Calculated properties

bare Pt(111) surface, reaction HfCp2Cl2 → Hf(C5H5)2Cl* + Cl* (HfCp2Cl2 = dichlorobis(cyclopentadienyl)hafnium), 1.07 nm² supercell
functional: RPBE//r2SCAN+rVV10
remark: r2SCAN+rVV10 missed its lab check on barriers; its electronic state is in doubt; the saddle covers only part of the step; the saddle may be that of another motion
transition-state level, with the zero of energy at the separated reactants: 1.37 eV

bare Mo(110), reaction Mo(CO)6 → Mo(CO)5* + CO* at a full inhibitor layer of pyridine (bound by pyridine → C5H4N* + ½ H2; 4.6 per nm²), less one molecule per cell,, 1.54 nm² cell
functional: rev-vdW-DF2//r2SCAN+rVV10
remark: not checked against measurements; the top may be a constrained point on the way into the layer
transition-state level, with the zero of energy at the separated reactants: -0.10 eV
shift of the transition-state energy by the inhibitor, inhibited less uninhibited surface, each at its best site: 4.52 eV

amorphous Si3N4 with surface densities of 4.3 NH2 and 4.3 NH per nm², reaction N-H* + MoO2Cl2 → N-MoO2Cl* + HCl at a full inhibitor layer of trichloro(propyl)silane (bound by Si(nPr)Cl3 + H* → SiC3H7Cl2* + HCl; 2.6 per nm²), less one molecule per cell,, 1.16 nm² supercell
functional: r2SCAN+rVV10
remark: not checked against measurements; from a constrained structure, not a true saddle; its edge-sharing tetrahedra may be unusually reactive; one patch of a glass that a learned potential made; the slab has a lower form
transition-state level, with the zero of energy at the separated reactants: 0.23 eV
E_TS − E_IS, with the adsorbed state as initial state (IS): 0.84 eV

amorphous SiO2 surface with an OH density of 4.1 nm⁻², reaction O-H* + Ru(PhEt)(Et-chd) → O-Ru(PhEt)(Et-chd·H)* (Ru(PhEt)(Et-chd) = (1-ethyl-1,4-cyclohexadiene)(ethylbenzene)ruthenium) at a full inhibitor layer of (dimethylamino)trimethylsilane (bound by SiMe3(NMe2) + H* → SiC3H9* + C2H7N; 2.8 per nm²), 1.45 nm² supercell
functional: HSE06-D3(BJ)//r2SCAN+rVV10
remark: not checked against measurements; a higher saddle may lie on the way; a spectator ligand has slipped on or left its metal; an unconfirmed saddle; one patch of a glass that a learned potential made; the slab has a lower form
transition-state level, with the zero of energy at the separated reactants: 3.12 eV
shift of the transition-state energy by the inhibitor, inhibited less uninhibited surface, each at its best site: 3.93 eV

2×1 reconstruction of the clean Si(001) surface, reaction SiH2(g) → SiH2* (addition to dangling bonds; the Si atom bridges the two sites) at neighbouring atoms of two dimers in one row (bare Si and bare Si), 2.36 nm² surface cell
functional: RPBE//r2SCAN+rVV10
remark: r2SCAN+rVV10 missed its lab check on barriers; a lower path may exist; a state with two lone dangling bonds may have a lower, spin-polarized form; a structure isn't fully relaxed
ΔE‡ measured from the infinitely separated reactants: -1.93 eV

bare Cu(111) surface, reaction Ru(EtCp)2 → Ru(EtCp)* + EtCp* (Ru(EtCp)2 = bis(ethylcyclopentadienyl)ruthenium) at a full inhibitor layer of iodoethane (bound by EtI → C2H5* + I*; 2.7 per nm²), 1.48 nm² supercell
functional: rev-vdW-DF2//r2SCAN+rVV10
remark: not checked against measurements; a surface atom is drawn up, over an unknown barrier; from a constrained structure, not a true saddle
transition-state level, with the zero of energy at the separated reactants: 2.59 eV
E_TS − E_IS, with the adsorbed state as initial state (IS): 3.24 eV
shift of the transition-state energy by the inhibitor, inhibited less uninhibited surface, each at its best site: 2.49 eV

amorphous Al2O3 with 7.2 OH per nm², reaction O-H* + SiMe2(nOct)(NMe2) → O-SiMe2(nOct)* + HNMe2 (SiMe2(nOct)(NMe2) = (dimethylamino)dimethyl(octyl)silane), 2.22 nm² cell
functional: HSE06-D3(BJ)//r2SCAN+rVV10
remark: r2SCAN+rVV10 missed its lab check on barriers; a lower path may exist; one patch of a glass that a learned potential made; the slab has a lower form
transition-state level, with the zero of energy at the separated reactants: -0.62 eV

amorphous HfO2 surface with an OH density of 6.7 nm⁻², reaction O-H* + Hf(MeCp)2Me2 → O-Hf(MeCp)Me2* + MeCpH (Hf(MeCp)2Me2 = dimethylbis(methylcyclopentadienyl)hafnium) at a full inhibitor layer of (dimethylamino)trimethylsilane (bound by SiMe3(NMe2) + H* → SiC3H9* + C2H7N; 2.5 per nm²), 1.19 nm² supercell
functional: HSE06-D3(BJ)//r2SCAN+rVV10
remark: not checked against measurements; from a constrained structure, not a true saddle; one patch of a glass that a learned potential made
transition-state level, with the zero of energy at the separated reactants: 2.98 eV
E_TS − E_IS, with the adsorbed state as initial state (IS): 3.87 eV
shift of the transition-state energy by the inhibitor, inhibited less uninhibited surface, each at its best site: 3.14 eV

bare W(110), reaction [S]* + Si2Cl6 → Cl* + [S]Si(SiCl3)Cl2* at a full inhibitor layer of butanethiol (bound by BuSH → C4H9* + S* + ½ H2; 2.7 per nm²), 1.48 nm² cell
functional: r2SCAN+rVV10
remark: not checked against measurements; an unconfirmed saddle
transition-state level, with the zero of energy at the separated reactants: 0.51 eV
E_TS − E_IS, with the adsorbed state as initial state (IS): 1.17 eV

Cu2O(100) model of the Cu native oxide, with 5.6 bridging OH sites per nm², reaction [C4H10O3P]* + Ru(tmm)(CO)3 → [C4H10O3P]Ru(tmm)(CO)2* + CO (Ru(tmm)(CO)3 = tricarbonyl(trimethylenemethane)ruthenium) at a full inhibitor layer of butylphosphonic acid (bound by BuPO3H2 + OH* → PC4H10O3* + H2O; 5.6 per nm²), less one molecule per cell,, 1.43 nm² supercell
functional: r2SCAN+rVV10
remark: not checked against measurements; from a constrained structure, not a true saddle; other bonds change too; the reference layer relaxed to a lower form
transition-state level, with the zero of energy at the separated reactants: 3.94 eV
E_TS − E_IS, with the adsorbed state as initial state (IS): 4.57 eV

bare C54 TiSi2(001) surface, reaction [C5H7O2]* + Ru(tmm)(CO)3 → [C5H7O2]Ru(tmm)(CO)2* + CO (Ru(tmm)(CO)3 = tricarbonyl(trimethylenemethane)ruthenium) at a full inhibitor layer of acetylacetone (enol) (bound by Hacac → C5H7O2* + H*; 2.6 per nm²), 1.57 nm² supercell
functional: r2SCAN+rVV10
remark: not checked against measurements; a higher saddle may lie on the way; from a constrained structure, not a true saddle; the slab has a lower form
transition-state level, with the zero of energy at the separated reactants: 2.17 eV
E_TS − E_IS, with the adsorbed state as initial state (IS): 2.66 eV

organosilicate glass (SiCOH) with one methyl group to three Si (modelled as Si30C10O55H30), reaction Si-CH3 + NH3 → Si-NH2 + CH4 of one molecule with one Si-CH3 bond, lowest found in a search over such bonds
functional: PBE0-D3(BJ) on r2SCAN+rVV10 geometries
remark: barely checked against measurements; the glass is a bond-switching model; probably about 0.2 eV too low, to judge by coupled cluster on molecules
E(TS) − E(free molecule) − E(empty glass): 1.89 eV

bare Ru(0001) surface, reaction [C4H7O]* + Ru(chd)(CO)3 → [C4H7O]Ru(chd)(CO)2* + CO (Ru(chd)(CO)3 = tricarbonyl(1,3-cyclohexadiene)ruthenium) at a full inhibitor layer of butanal (bound by butanal → C4H7O* + ½ H2; 3.8 per nm²), 1.57 nm² supercell
functional: optB88-vdW//r2SCAN+rVV10
remark: not checked against measurements; an unconfirmed saddle
transition-state level, with the zero of energy at the separated reactants: 1.66 eV
E_TS − E_IS, with the adsorbed state as initial state (IS): 2.53 eV

hydrogenated amorphous silicon carbide (SiC:H) with 42% H (modelled as Si40C44H60), reaction Si-Si + HF → Si-F + H-Si of one molecule with one Si-Si bond, at one 2.4 Å bond picked for a low transition state, with the attacked Si bonded to 3 C and 1 Si, and the leaving Si to 3 C and 1 Si at angles of 96°, 101° and 118° to the bond
functional: PBE0-D3(BJ) on r2SCAN+rVV10 geometries
remark: barely checked against measurements; the glass is a bond-switching model; other bonds change too; probably about 0.2 eV too low, to judge by coupled cluster on molecules
E(TS) − E(free molecule) − E(empty glass): 0.89 eV
barrier height from the molecule's lowest-energy configuration adjacent to the bond: 1.22 eV

hydroxylated monoclinic ZrO2(-111) facet bearing 4.5 bridging OH groups per square nanometer, reaction O-H* + Zr(NMe2)4 → O-Zr(NMe2)3* + HNMe2 (Zr(NMe2)4 = tetrakis(dimethylamido)zirconium), 1.33 nm² supercell
functional: r2SCAN+rVV10
remark: this method missed its lab check on barriers; a lower path may exist
transition-state level, with the zero of energy at the separated reactants: -2.58 eV

clean TiN (100) facet, reaction Si2Cl6 → SiCl3* + SiCl3*, 1.16 nm² supercell
functional: RPBE//r2SCAN+rVV10
remark: r2SCAN+rVV10 missed its lab check on barriers
transition-state level, with the zero of energy at the separated reactants: 0.13 eV

Si28B24N54C8H10 model of amorphous SiBCN with 8 at.% hydrogen, reaction Si-C + H2 → Si-H + H-C of one molecule with one Si-C bond, for a single 1.82 Å bond selected for its low transition-state energy, attacked Si coordinated by 3 N and 1 C, leaving C by 1 B and 2 Si at 106° and 133° to that bond
functional: r2SCAN on r2SCAN+rVV10 geometries
remark: barely checked against measurements; the glass is a bond-switching model; other bonds change too; this glass's gap and easiest reactions may be those of defects; probably about 0.2 eV too low, to judge by coupled cluster on molecules; the attacked bond doesn't fully break; counted from a lower form of the glass
E(TS) − E(free molecule) − E(empty glass): 1.45 eV

porous organosilicate glass (SiCOH) with two methyl groups to three Si (modelled as Si27C18O45H54), reaction Si-O + HF → Si-F + H-O of one molecule with one Si-O bond, mean over 3 typical bonds
functional: PBE0-D3(BJ) on r2SCAN+rVV10 geometries
remark: barely checked against measurements; the glass is a bond-switching model; probably about 0.2 eV too low, to judge by coupled cluster on molecules
E(TS) − E(free molecule) − E(empty glass): 1.04 eV
barrier height from the molecule's lowest-energy configuration adjacent to the bond: 1.45 eV